Computed values

Compound	Space group	Case	Theory	Remark	Result
rhombohedral perovskite LaAlO₃	-	(101̄4)-oriented surface, outermost layer O, subsurface LaAlO	r2SCAN	-	filled surface-state level above Ev 0.28 eV; azimuthally averaged tensile surface stress 1.5 N/m
orthorhombic Y₂W₃O₁₂	Pbcn, No. 60	(010)-oriented surface, outermost layer 2 O, subsurface 2 O, W and 2 W	r2SCAN	-	filled surface-state level above Ev 2.45 eV; azimuthally averaged tensile surface stress 0.1 N/m
Y₂WO₆	P2/c, No. 13	(100)-oriented surface, outermost layer half a layer of YO₂, subsurface O	r2SCAN	-	filled surface-state level above Ev 0.70 eV; azimuthally averaged tensile surface stress 0.0 N/m
Y₂CrO₆	C2/c, No. 15	(001)-oriented surface, outermost layer YO, subsurface O	r2SCAN	-	filled surface-state level above Ev 0.59 eV; azimuthally averaged tensile surface stress 0.4 N/m
La4MnSe7	Cm	(010) surface, ending in La4MnSe7 over La4MnSe7	r2SCAN+rVV10	-	filled surface-state level above Ev 0.37 eV; azimuthally averaged tensile surface stress 0.9 N/m
Cs₃SbS₄·H₂O	P2₁/c, No. 14	(100)-oriented surface, outermost layer S, subsurface Cs	r2SCAN+rVV10	-	filled surface-state level above Ev 0.27 eV; azimuthally averaged tensile surface stress 0.4 N/m
Ba₂CaO₂F₂	I4/mmm, No. 139	(101)-oriented surface, outermost layer half a layer of CaO, subsurface F	r2SCAN	-	filled surface-state level above Ev 0.14 eV; onset of empty surface states below the bulk CB edge 0.40 eV; azimuthally averaged tensile surface stress 0.3 N/m
LaNb3O9	P21/m	(001) surface, ending in 2 O over La	r2SCAN	-	filled surface-state level above Ev 0.36 eV; azimuthally averaged tensile surface stress -1.2 N/m
SrAs₂O₆	P6₃/mcm, No. 193	(101̄0)-oriented surface, outermost layer half a layer of SrO₂, subsurface As	r2SCAN	-	filled surface-state level above Ev 0.69 eV; azimuthally averaged tensile surface stress -0.4 N/m
InNbF₆	Fm3̄m, No. 225	(110)-oriented surface, outermost layer 2 F, subsurface InNbF₂	r2SCAN	-	filled surface-state level above Ev 0.50 eV; azimuthally averaged tensile surface stress 0.3 N/m
CsGaCl₄	Pnma, No. 62	(001)-oriented surface, outermost layer Cl, subsurface Cl and CsCl₂	r2SCAN+rVV10	-	filled surface-state level above Ev 0.21 eV; azimuthally averaged tensile surface stress 0.1 N/m
CsFeBP₃O₁₁	Pnma, No. 62	(001)-oriented surface, outermost layer 2 O, subsurface O	r2SCAN+U	-	filled surface-state level above Ev 0.77 eV; onset of empty surface states below the bulk CB edge 0.13 eV; azimuthally averaged tensile surface stress 2.1 N/m
Cs3SmP2S8	P21/c	(001) surface, ending in Cs over S	r2SCAN+rVV10	4f levels left out	filled surface-state level above Ev 0.10 eV; azimuthally averaged tensile surface stress 0.1 N/m
CoSbS	Pbca	(001) surface, ending in Sb over Co	r2SCAN	-	filled surface-state level above Ev 0.41 eV; azimuthally averaged tensile surface stress 0.4 N/m
ordered In₁.₅Ga₀.₅O₃	R3̄, No. 148	(213̄4)-oriented surface, outermost layer InO, subsurface InO₂	r2SCAN	-	filled surface-state level above Ev 0.87 eV; onset of empty surface states below the bulk CB edge 0.17 eV; azimuthally averaged tensile surface stress 1.1 N/m
Hg3ZrS2Cl6	P21/c	(001) surface, ending in Hg over SCl	r2SCAN+rVV10	-	filled surface-state level above Ev 0.94 eV; azimuthally averaged tensile surface stress -0.4 N/m
ZrNbO₄	C2/m, No. 12	(010)-oriented surface, outermost layer ZrNbO₄, subsurface ZrNbO₄	r2SCAN	-	filled surface-state level above Ev 0.32 eV; azimuthally averaged tensile surface stress 2.7 N/m
double perovskite Sr₂GdRuO₆	-	(010)-oriented surface, outermost layer O, subsurface O and Sr	r2SCAN	-	filled surface-state level above Ev 0.22 eV; azimuthally averaged tensile surface stress 0.4 N/m
ZnAu2F8	P21/c	(001) surface, ending in F over F and Au	r2SCAN	-	filled surface-state level above Ev 0.28 eV; azimuthally averaged tensile surface stress -0.4 N/m
EuAsO4	I41/amd	(110) surface, ending in 2 O over EuAs	r2SCAN	-	filled surface-state level above Ev 0.21 eV; azimuthally averaged tensile surface stress 1.1 N/m
CdI2-type CoBr₂	-	(101̄1)-oriented surface, outermost layer half a layer of Co, subsurface Br	r2SCAN+U+rVV10	-	filled surface-state level above Ev 0.41 eV; azimuthally averaged tensile surface stress -0.9 N/m
PtAs₂	Pa3̄, No. 205	(110)-oriented surface, outermost layer As, subsurface Pt₂As₂	r2SCAN	-	filled surface-state level above Ev 0.13 eV; azimuthally averaged tensile surface stress 0.7 N/m
Al7S10	R32	(10-10) surface, ending in S (out of Al3S) over half a plane of S, Al (out of AlS), AlS2, S, S (out of AlS), half a plane of S, 3 Al (out of Al3S) and S	r2SCAN	-	filled surface-state level above Ev 0.13 eV; onset of empty surface states below the bulk CB edge 0.44 eV; azimuthally averaged tensile surface stress 0.0 N/m
In₆TeO₁₂	R3̄, No. 148	(101̄1)-oriented surface, outermost layer InO₂, subsurface In	r2SCAN	-	filled surface-state level above Ev 0.83 eV; azimuthally averaged tensile surface stress -0.9 N/m
YInO₃	P6₃cm, No. 185	(112̄0)-oriented surface, outermost layer O, subsurface 2 O, 3 In, 2 O, O and Y₆O₆	r2SCAN	-	filled surface-state level above Ev 0.14 eV; azimuthally averaged tensile surface stress 1.2 N/m
CdCl2-type NiI₂	-	(101̄10)-oriented surface, outermost layer I, subsurface Ni	r2SCAN+U+rVV10	-	filled surface-state level above Ev 0.19 eV; azimuthally averaged tensile surface stress 0.2 N/m
Ba₂As₂S₅	Pca2₁, No. 29	(210)-oriented surface, outermost layer half a layer of As₂S₁₀, subsurface AsS	r2SCAN+rVV10	-	filled surface-state level above Ev 0.42 eV; azimuthally averaged tensile surface stress 0.1 N/m
yavapaiite-type BaHf(PO₄)₂	-	(001)-oriented surface, outermost layer half a layer of Ba, subsurface O	r2SCAN	-	filled surface-state level above Ev 0.16 eV; azimuthally averaged tensile surface stress -0.9 N/m
BaCoN3	C2/m	(010) surface, ending in BaCoN3 over BaCoN3	r2SCAN	-	filled surface-state level above Ev 0.15 eV; azimuthally averaged tensile surface stress -0.2 N/m
kotoite-type Ni₃(BO₃)₂	-	(010)-oriented surface, outermost layer O, subsurface half a layer of B, 2 O and 3 Ni	r2SCAN+U	-	filled surface-state level above Ev 1.76 eV; onset of empty surface states below the bulk CB edge 0.62 eV; azimuthally averaged tensile surface stress -0.5 N/m
SrCa3F8	Pm-3m	(111) surface, ending in 4 F over SrCa3	r2SCAN	-	filled surface-state level above Ev 0.19 eV; onset of empty surface states below the bulk CB edge 0.18 eV; azimuthally averaged tensile surface stress 1.6 N/m
YVO4	Cmcm	(112) surface, ending in O over O	r2SCAN	-	filled surface-state level above Ev 0.75 eV; azimuthally averaged tensile surface stress 1.3 N/m